1. amorphous indium-gallium oxide (1:1 In:Ga), In atom (bonded to 5 O; 3.31 Å from the defect) at an O vacancy holding two H (charge +2; as one H on metal and a hydroxyl; the missing O was bonded to 2 In and 2 Ga; nearest metals Ga at 2.0 Å, In at 2.3 Å, Ga at 2.3 Å, In at 3.0 Å and In at 3.3 Å): r²SCAN (remark: not checked against measurements; a learned potential made the glass; without the cell's charged background, about 0.2 eV higher per unit of positive charge; with the core hole its sign may differ) initial-state In 1s binding-energy shift (relative to its element's mean in the defect-free film) 0.11 eV, initial-state In 1s binding-energy shift (relative to the same atom without the defect) -0.05 eV
2. amorphous In-Ga oxide (In:Ga = 3:1), In atom (with a share of the trapped electrons; neighbours O at 2.09, 2.22, 2.27 and 2.29 Å; nearest metal In at 2.86 Å; 2.52 Å from the defect) at interstitial H (charge -1; as a hydroxyl; nearest metals In at 2.5 Å, In at 2.6 Å, In at 2.8 Å, In at 3.0 Å and In at 3.3 Å): r²SCAN (remark: not checked against measurements; a learned potential made the glass; it may ionize in a larger cell; metals trap two of the electrons, and in HSE06 such forms are almost never as stable as charge +1; without the cell's charged background, about 0.2 eV higher per unit of positive charge; with the core hole its sign may differ) initial-state In 1s binding-energy shift (relative to its element's mean in the defect-free film) 0.35 eV, initial-state In 1s binding-energy shift (relative to the same atom without the defect) 0.11 eV